Simulation summary

Calculations on C6H6Se6 (P21/c) (lattice parameters set to C6H6S6 values) with r2SCANh yield a computed smallest direct gap of 2.498 eV.
With HSE06, we obtain for KYIn2Cl6 (R3) (+3% shear strain between [1-100] and [0001]) a computed smallest direct gap of 4.776 eV, an energy relative to the unstrained cell of 0.543 meV/atom and a shear stress of 0.163 GPa.
With DD-PBE0, we obtain for Ga2Se2Te (I41md) (+0.5% biaxial strain parallel to (100)) a computed smallest direct gap of 2.575 eV.
With M08-SO, we obtain for calcium metastannate (R-3) (applied [1-100]–[11-20] shear of +0.75%) a computed smallest direct gap of 7.669 eV and a median energy of the optical transitions of 13.71 eV.
Calculations on SnSiO4 (F-43m) with GW (G0W0@HSE06) yield a computed smallest direct gap of 7.073 eV.
Calculations on Sb2STe2 (P2/m) (-1% uniaxial strain along [010]) with HLE17 yield a computed smallest direct gap of 0.652 eV.
With GW (G0W0@HSE06), we obtain for Hf2S3Se (Cm) a computed smallest direct gap of 2.494 eV.
With HSE06, we obtain for the rubidium vanadium bromide RbVBr6 (F-43m) (uniaxially strained by +4.5% along [001]) a computed smallest direct gap of 1.288 eV.
With r2SCANh, we obtain for Sc4N2Te3 (Pnma) (under uniaxial strain of +3% in the [100] direction, other dimensions fixed) a computed smallest direct gap of 1.822 eV.
Calculations on C18H12N4 (P-1) (-1.5% biaxial strain parallel to (001)) with r2SCAN+rVV10 yield a computed smallest direct gap of 1.722 eV.
Calculations on the gold aluminum selenide AuAlSe2 (I-42d) (lattice parameters set to AgAlSe2 values) with HSE06 yield a computed smallest direct gap of 1.108 eV and a hole mass (harmonic mean over directions) of 0.356 m_e.
With HSE06+D3(BJ), we obtain for BiTeF (P63mc) a computed smallest direct gap of 1.919 eV and a hole mass (harmonic mean over directions) of 0.359 m_e.
With GGA-PBEsol, we obtain for inverse spinel Mg2TiO4 (Imma) (+3% biaxial strain in the (001) plane, other dimensions held) a computed smallest direct gap of 2.680 eV.
Calculations on Mg2Zn3S2Te3 (R3m) (-1% uniaxial strain along [1-100]) with r2SCAN+rVV10 yield a computed smallest direct gap of 1.037 eV.
Calculations on the sodium neptunium oxide Na5NpO6 (C2/m) with DD-RSH-CAM yield a computed smallest direct gap of 5.627 eV.
Calculations on C4H12F4O2Se2Sn2 (P-1) (at p = 2 GPa) with r2SCAN+D3(BJ) yield a computed smallest direct gap of 4.087 eV.